Ti substituting for Al at the coincidence interface of Al3Sc(111) with Ti(0001), one solute atom per 0.87 nm², matched at 1:4 surface cells, rotated by 0°, Ti strained by -1.6% and -1.6% by RPBE (remark: the same calculation in r2SCAN missed its lab check; an idealized interface, with no sites tried inside the Ti; the conductor would break within itself first) => Rice-Wang change in the work of separation per solute atom (negative if embrittling) (solute on the Al3Sc fracture surface) 0.08 eV
Si₃H₈(ad) → SiH₃SiH₂SiH₂(ad) + H(ad) on NiSi(111) (Ni/Si-terminated) with dmap precoverage 1.9 nm⁻², 1.54 nm² cell, dmap: 1-dimethylamino-2-propoxide by RPBE//rev-vdW-DF2 (remark: the layer has a lower arrangement that the search missed; getting through the layer probably has a higher barrier; no saddle, as the path falls straight to the products) => energy of the proposed path's top relative to the gas-phase reactant 0.51 eV
TiN(111), with a full layer of O in the places of the next N, and H on one O in three, band of the rock of CH3 bonded to Si (the 3rd highest in wavenumber of 3 such; one mode per cell) at the reacting site after the step O-H* + SiMe3(NMe2) → O-SiMe3* + HNMe2, 0.9 nm² cell by GGA-PBEsol (remark: not checked against measurements; an idealized termination; the product may have lower forms) => infrared intensity (per cell, field normal to the surface) 0.0 km/mol
extra Rh atom in methyl-doped organosilicate glass (SiCOH) at one CH3 to three Si, q = -1, ensemble mean over amorphous models, lowest-energy site in each by r²SCAN (remark: the glass is a bond-switching model) => Bader charge of Rh -0.71 e, net spin moment 0.0 μB
O3 adsorbed on Rh(100) by RPBE//rev-vdW-DF2 (remark: the same calculation in rev-vdW-DF2 missed its lab check on binding energies; a stray imaginary mode, so a lower structure may lie near; some starts fell apart, so it may be short-lived) => harmonic free energy of adsorption at 10 Pa (200 °C) -0.94 eV, harmonic free energy of adsorption at 10 Pa (300 °C) -0.70 eV, harmonic free energy of adsorption at 10 Pa (400 °C) -0.46 eV
S-site-doped 2H-WS₂ (P63/mmc) with an atomic ratio F/(S + F) of 2.08% (7.7×10²⁰ cm⁻³), bulk layered host, neutral dopants in periodic supercell geometry, lattice held at undoped r2SCAN+rVV10 values, site sym. m, w/o SOC by r²SCAN on r²SCAN+rVV10 geometries (remark: not checked against measurements; another form is close in energy, and other methods may prefer it; other states lie between the host-like edges) => calculated change in the band gap on doping (between the host-like band edges) 0.000 eV
4-atom titanium nucleus on the clean AlN(101̄0) surface, most stable cluster geometry obtained, surface reaction not included by HSE06+D3(BJ)//r²SCAN+rVV10 (remark: the same calculation in r2SCAN+rVV10 missed its lab check; the intact adatom is only metastable; the program warned about an electronic state; the flat form isn't level) => binding energy per atom against isolated adatoms (positive if bound) 0.34 eV
α-quartz SiO2 (P3221), N on O's site next to interstitial Li, charge -1, spin 1/2, about C1 symmetry, nucleus: O with 2 Si at 1.61 to 1.63 Å, 3.29 Å from the atom with the most spin by r²SCAN on HSE06 geometries (remark: this charge is never the stable one) => quadrupole coupling eQVzz/h of ¹⁷O -5.37 MHz, net spin on the atom (in its Voronoi cell) 0.028 electrons